Ga8TeSe5S2 (P1, no. 1), phosphorus atom occupying a sulfur lattice site (site 1 of 2), substitution level 1/4; DFT (LDA); calculated largest energy gap near the Fermi level: 0.406 eV; calculated energy of the lowest unoccupied state relative to the highest occupied state: 0.000 eV
Sc12SbAsSe10 (C2/m, no. 12); DFT-PBEsol; atomic volume: 20 Å^3/atom
Sr4MgLa (Amm2, no. 38); DFT-r2SCAN; atomic volume: 46 Å^3/atom
Ag5Cu2 (R-3m, no. 166), palladium atom occupying a silver lattice site (site 1 of 3), substitution level 1/20; DFT-r2SCAN; substitutional energy: -0.4 eV
ScRhAu2 (I-4m2, no. 119), (100) face, 4.0 Å thick; PET-OMat-S (machine-learned potential); E_surf: 1.3 J/m^2
RhNbO4 (P2/c, no. 13); BLYP; calculated VBM–CBM gap: 0.4 eV
In4B4P2Sb3As3 (Fmm2); DFT-r2SCAN; electronic density of states near the Fermi level (within about 0.4 eV): 0.068 states/eV per atom; energy of mixing ΔE_mix (reference states: In2B2PSb3 and In2B2PAs3, both in space group P-4m2): -4.474 meV atom⁻¹
uranyl chloride (UO2Cl2) (R-3m, no. 166); r²SCAN+D3(BJ); cell parameter a: 4.950 Å; unit-cell parameter c: 13.85 Å; crystallographic density Dx: 5.778 g cm⁻³; mean nearest-neighbour (NN) spacing: 2.208 Å; mean nearest-neighbour distance of O: 1.745 Å; vs experiment: UO2Cl2 (Pnma): density 5.28 g/cm³
SrNi4In2 (I4/mcm, no. 140), (101) face, 11.0 Å thick; DFT-HSE06 (remark: doubtful: it includes the strain energy of another functional's geometry); E_surf: 1.1 J/m^2
Nb3WCr8 (P3m1); DFT-HSE06; electronic density of states near the Fermi level (within about 0.4 eV): 0.701 states/eV per atom
2H-YCuO2, indium atom occupying a copper lattice site, substitution level 1/8; SG4; substitutional energy: 0.4 eV
Zn8N4HF3 (C222, no. 21); DFT-PBEsol (remark: doubtful: it relaxed to a cell whose proportions differ from the given one's by over 8%); atomic volume: 11 Å^3/atom
Y2SnC (R-3m); SOGGA (remark: doubtful: it includes the strain energy of another functional's geometry); enthalpy of formation: -0.6 eV/atom
RbLuO2 (P6_3/mmc, no. 194), neutral lutetium vacancy, 32-atom simulation cell, with respect to the elemental phases; DFT (LDA) (remark: doubtful: it includes the strain energy of another functional's geometry); E_f: 13.1 eV
LiSc2NbO6 (R3, no. 146), cobalt atom occupying a lithium lattice site, substitution level 1/4; DFT-HSE06; calculated largest energy gap near the Fermi level: 1.983 eV; calculated energy of the lowest unoccupied state relative to the highest occupied state: 1.716 eV; total magnetization of the cell: 2 μB; largest atomic spin magnetic moment: 1.977 μB
RbHg2F5 (Immm, no. 71), neutral rubidium vacancy, 32-atom supercell; BEEF-vdW; total magnetization of the cell: 1.011 μB; largest atomic spin magnetic moment: 0.108 μB
LaZrSi (P4/nmm, no. 129), (100) face, 6.4 Å thick; DFT-HSE06; electron work function: 3.4 eV
Mg3Cd3S2Se4 (P3m1, no. 156); SG4; calculated largest energy gap near the Fermi level: 1.115 eV; calculated energy of the lowest unoccupied state relative to the highest occupied state: 1.115 eV
Pd7SnSb2 (Fmmm, no. 69); SOGGA; electronic density of states near the Fermi level (within about 0.4 eV): 0.363 states/eV per atom
HfTiN2 (I4_1/amd, no. 141), (001) face, 4.4 Å thick; DFT-r2SCAN; mean nearest-neighbour (NN) spacing: 2.121 Å; slab thickness between the outermost nuclei: 2.342 Å; minimum atomic pair distance r_min: 2.112 Å
La2Co3NiSi4 (P-4m2, no. 115); DFT-PBEsol; electronic density of states near the Fermi level (within about 0.4 eV): 0.804 states/eV per atom; spin polarization around the Fermi energy: 0.87 %; largest atomic spin magnetic moment: 0.583 μB
CaMg6Zn6 (P6/mmm), neutral Ca-on-Zn antisite, 39-atom cell; DFT-HSE06; electronic density of states near the Fermi level (within about 0.4 eV): 0.290 states/eV per atom
Cd3HgSeS3 (Amm2, no. 38); PET-OMat-S (machine-learned potential); polycrystalline shear wave velocity: 1.760 km/s; Debye temperature from elastic constants: 195.7 K
Zn3S2Te (Imm2); DFT (LDA); calculated lowest direct band-gap energy E_dir: 0.897 eV
TiCuAu8 (C2/m); DFT-r2SCAN; calculated VBM–CBM gap: 0.0 eV
Cu2CdGeS2Te2 (Fmm2, no. 42), neutral germanium on the tellurium site, 32-atom simulation cell, with respect to the elemental phases; PET-OMAD-S (machine-learned potential); E_f: 1.2 eV
CaLaRh2Sn4 (P-1, no. 2); DFT-HSE06; calculated VBM–CBM gap: 0.0 eV
Ta4CrCo7 (P2/m, no. 10), dopants far apart; DFT-r2SCAN (remark: doubtful: the cells may be in different spin or electronic states, so their differences needn't come from the stated change); electronic density of states near the Fermi level (within about 0.4 eV): 1.224 states/eV per atom
RhGeTe (Pbca, no. 61), (001) face, 11.5 Å thick; HISS; calculated lowest direct band-gap energy E_dir: 1.100 eV
SnZnO2 (Pm, no. 6), (010) face, 15.3 Å thick; DFT-PBEsol; E_surf: 0.6 J/m^2
FePdNi6 (P-6m2, no. 187), neutral iron on the nickel site (site 1 of 2), 24-atom supercell; DFT-PBEsol; electronic density of states near the Fermi level (within about 0.4 eV): 1.138 states/eV per atom; spin polarization around the Fermi energy: -60.23 %; total magnetization of the cell: 23.18 μB; largest atomic spin magnetic moment: 2.898 μB
MoRh7 (Fm-3m, no. 225), neutral rhodium on the molybdenum site, 32-site supercell, μ_Mo at the Mo-rich limit; DFT-r2SCAN; E_f: 0.7 eV